| crystal | symmetry | theory | result |
|---|---|---|---|
| Hf6 Rh1 Sb2 | P-62m, No. 189 | DFT-r2SCAN | average net Bader charge per Hf atom 1.03 e; average net Bader charge per Rh atom -2.49 e; average net Bader charge per Sb atom -1.84 e |
| Mg8 Ni1 | I4/mmm, No. 139 | DFT-r2SCAN | interband ε2 at 3 eV 5.8; interband ε2 at 5 eV 1.3 |
| Sc6PtP2Se3 | C2/m | DFT-r2SCAN | PDOS(EF) of scandium 3d orbitals per eV per atom of Sc 0.80; PDOS(EF) of platinum 5d orbitals per eV per atom of Pt 0.10; PDOS(EF) of phosphorus 3p orbitals per eV per atom of P 0.055; PDOS(EF) of selenium 4p orbitals per eV per atom of Se 0.075 |
| CaMgNiF6 | P-31c | r2SCAN+U | elastic stiffness constant C11 142 GPa; elastic stiffness constant C12 67.9 GPa; elastic stiffness constant C13 65.2 GPa; elastic stiffness constant C33 97.2 GPa; elastic stiffness constant C44 49.9 GPa; elastic stiffness constant C15 11.5 GPa |
| Sc3Mg2Rh | Cmmm | DFT-r2SCAN | closest Sc–Rh contact distance 2.80 Å; closest Sc–Mg contact distance 2.90 Å |
| Ba2 Mo1 O6 Sm1 | P-1, No. 2 | r2SCAN+U | electron effective mass along [111] 0.67 mₑ; electron effective mass at 3° from the c axis 0.68 mₑ |
| In4 Sr1 | I4/mmm, No. 139 | DFT-r2SCAN | small-sphere absorption in water over the 400–700 nm range 10 μm²/μm³; small-sphere absorption in water over the 700–1350 nm range 4.8 μm²/μm³ |
| Ag1 Hf2 Pd9 | P4/mmm, No. 123 | DFT-r2SCAN | intraband plasma frequency 3.87 eV; rms Fermi velocity ⟨v_F²⟩^(1/2) 4.73 ×10⁵ m/s; product of resistivity and mean free path 18.8 ×10⁻¹⁶ Ω m²; smallest intraband plasma frequency 1.98 eV; maximum plasma frequency 4.53 eV; resistivity–mean free path product along the best axis 14.3 ×10⁻¹⁶ Ω m² |
| Fe1 Ga2 Pd1 Rh4 | P4/mmm, No. 123 | DFT-r2SCAN | Fe 3d orbital occupancy per atom 6.4; barycentre of the filled part of the Fe 3d band referenced to the Fermi energy -4.01 eV; Rh 4d orbital occupancy per atom 8.4; barycentre of the filled part of the Rh 4d band referenced to the Fermi energy -2.76 eV; Pd 4d orbital occupancy per atom 9.2; barycentre of the filled part of the Pd 4d band referenced to the Fermi energy -3.06 eV |
| AlSiPo | R-3m | r2SCAN+rVV10 shifted to the HSE06 gap | calculated absorption onset relative to the band gap 0.86 eV; direct absorption edge (α = 10 μm⁻¹) 2.69 eV; direct contribution to the absorption coefficient at 589 nm 0.81 per μm; ideal solar cell efficiency for a 0.5 μm thick absorber with direct absorption only 11.9 % |
| Ru1 Sc2 Zn2 | I4/mmm, No. 139 | DFT-r2SCAN | elastic stiffness constant C11 189 GPa; elastic stiffness constant C12 65.6 GPa; elastic stiffness constant C13 79.1 GPa; elastic stiffness constant C33 111 GPa; elastic stiffness constant C44 67.0 GPa; elastic stiffness constant C66 60.4 GPa |
| Ir1 La1 Rh2 | R-3m, No. 166 | DFT-r2SCAN | formation energy from the elements -0.53 eV/atom |
| Ag1 Ca2 Ir1 N1 | P4/mmm, No. 123 | DFT-r2SCAN | hyperbolic spectral bandwidth Δ(ħω) 0.00 eV; avg. Im ε_inter for λ from 800 to 2500 nm 15 |
| Bi1 Mg5 Pd6 | Cmmm, No. 65 | DFT-r2SCAN | optical reflectivity R at 450 nm 48 %; optical reflectivity R at 550 nm 58 %; optical reflectivity R at 633 nm 62 %; optical reflectivity R at 650 nm 64 % |
| La2 Ni1 Pb3 Pt2 Yb1 | Amm2, No. 38 | DFT-r2SCAN | La 5d orbital occupancy per atom 2.1; barycentre of the filled part of the La 5d band referenced to the Fermi energy -2.56 eV; La 4f orbital occupancy per atom 0.2; barycentre of the filled part of the La 4f band referenced to the Fermi energy -1.92 eV; Yb 5d orbital occupancy per atom 1.8; barycentre of the filled part of the Yb 5d band referenced to the Fermi energy -3.45 eV |
| B3 Cu1 Li3 O7 | P-1, No. 2 | DFT-r2SCAN | formation energy from the elements -2.28 eV/atom |
| Al1 Ba1 Ge1 | P-6m2, No. 187 | DFT-r2SCAN | maximum ρλ over the transport axes 42.2 ×10⁻¹⁶ Ω m² |
| Co3 Mo1 Ni4 | I4/mmm, No. 139 | DFT-r2SCAN | saturation magnetisation μ_0M_s 0.90 T; spin polarization P at the Fermi energy -44 % |
| Ga4 Ni1 Zn1 | I4/mcm, No. 140 | DFT-r2SCAN | color coordinate L* 85; CIELAB a* 0.00; CIELAB yellow-blue coordinate b* -2; C* 2 |
| Cr3 Mn3 O16 Sb2 | Cm, No. 8 | r2SCAN+U | Curie temperature TC 62 K; TMF 504 K; Curie–Weiss temperature 280 K; spin wave (SW) bandwidth WSW 214 meV |
| La2Cu2In | Cmmm | DFT-r2SCAN | ε′(633 nm) -2.6; ε2 at 633 nm 15 |
| LaAg4Al8 | I4/mmm | DFT-r2SCAN | average net Bader charge per La atom 1.29 e; average net Bader charge per Ag atom -1.32 e; average net Bader charge per Al atom 0.50 e |
| PbTiO3 (lead titanate) | C2/c, No. 15 | DFT-HSE06 | calculated VBM–CBM gap 3.85 eV |
| Br2 Cl2 K2 Ni1 | Fmmm, No. 69 | r2SCAN+U+rVV10 | average net Bader charge per K atom 0.85 e; average net Bader charge per Ni atom 1.05 e; average net Bader charge per Br atom -0.66 e; average net Bader charge per Cl atom -0.72 e |
| Co1 La4 O8 | C2/c, No. 15 | r2SCAN+U | hole mass 3° off the c-axis 3.1 mₑ; hole mass 3° off the bc-plane normal 4.8 mₑ; b-axis hole effective mass 5.0 mₑ |
| Fe5 Ir1 | P4/mmm, No. 123 | DFT-r2SCAN | bulk elastic modulus 202 GPa |
| In2 Sr2 Zn1 | C2/m, No. 12 | DFT-r2SCAN | average atomic basin volume of strontium from Bader analysis 22.4 Å^3; average atomic basin volume of zinc from Bader analysis 26.3 Å^3; average atomic basin volume of indium from Bader analysis 40.4 Å^3 |
| Mn1 O3 Tl1 | C2/c, No. 15 | r2SCAN+U | hole mass 2° off the c-axis 1.0 mₑ; b-axis hole effective mass 1.9 mₑ; hole mass 2° off the bc-plane normal 4.0 mₑ |
| N6 Ti5 Zn1 | C2/m, No. 12 | DFT-r2SCAN | optical reflectivity R at 450 nm 23 %; optical reflectivity R at 550 nm 20 %; optical reflectivity R at 633 nm 50 %; optical reflectivity R at 650 nm 57 % |
| Hf1 I6 In2 | R-3, No. 148 | r2SCAN+rVV10 | In 5s orbital occupancy per atom 1.9; barycentre of the filled part of the In 5s band referenced to the valence band edge Ev -2.70 eV; In 5p orbital occupancy per atom 1.0; Hf 5d orbital occupancy per atom 2.7; I 5p orbital occupancy per atom 5.2; barycentre of the filled part of the I 5p band referenced to the valence band edge Ev -2.17 eV |
| Sc2S3 (scandium(III) sulfide) | C2/c, No. 15 | DFT-r2SCAN | bulk elastic modulus 65 GPa |
| Ga4 In12 Ir2 O15 | Pnn2, No. 34 | DFT-r2SCAN | cell volume per atom 15.2 Å³ per atom |